Computed values

[DFT (PBEsol)] tetragonal ZrCoNiSi2 (zirconium cobalt nickel silicide) (I-4m2), (100)-oriented surface, 3.7 Å film: electronic density of states near the Fermi level (within about 0.2 eV) = 0.676 states/eV per atom, largest single-site spin moment (m_max) = 0.000 μ_B